GdAl0.625Sc0.375O3 in Pnma, random alloy / r²SCAN / ΔEf -3.6 eV/atom